Calculated properties

CaMgSi2O6 glass, reaction Si-O + HF → Si-F + H-O of one molecule with one Si-O bond, on average for 2 bonds taken as representative
functional: r2SCAN on r2SCAN+rVV10 geometries
remark: barely checked against measurements; a learned potential made the glass; probably about 0.2 eV too low, to judge by coupled cluster on molecules; the search is unsure in glasses with a metal; many such bonds gave no path; the molecule may have easier ways to react; includes the molecule's move from another atom, where it may react more easily
activation barrier (from the molecule's lowest state beside the bond): 1.53 eV

H-covered Si(110) with one adatom bound to each topmost Si, etch step (*Si)(*SiH)2Si• + SF6(g) → (*Si)(*SiH)2SiF + SF5(g) (the dangling bond taking F from SF6), simulation box with 1.25 nm² in-plane area
functional: HSE06-D3(BJ)//r2SCAN+rVV10
remark: this method missed its lab check on barriers; semilocal DFT tends to lower or remove radicals' barriers
activation barrier (from the adsorbed state): 0.53 eV
transition-state energy (relative to the separated reactants): 0.35 eV
reverse barrier (from the adsorbed products): 1.96 eV
overall barrier (largest rise from any state to a later one, desorption included): 0.53 eV

α-quartz SiO2 (10-10) slab, vicinal silanol coverage 7.6 nm⁻², etch step (*O)3Si(OH) + HF(g) → (*O)2SiF(OH) + *OH (HF breaking the Si-O back bond), simulation box with 1.31 nm² in-plane area
functional: HSE06-D3(BJ)//r2SCAN+rVV10
remark: r2SCAN+rVV10 missed its lab check on barriers
activation barrier (from the adsorbed state): 2.08 eV
transition-state energy (relative to the separated reactants): 1.44 eV

4H-SiC(0001), with one OH on each top Si atom, reaction O-H* + SiH3(NiPr2) → O-SiH3* + HNiPr2 (first ligand exchange), 0.98 nm² cell
functional: ωB97M-V//r2SCAN+rVV10 with a CCSD(T) cluster correction
remark: r2SCAN+rVV10 missed its lab check on barriers; a higher saddle may lie on the way; a lower path may exist; on the hexagonally stacked one of this polytype's two terraces
activation barrier (from the adsorbed state): 0.68 eV
transition-state energy (relative to the separated reactants): 0.10 eV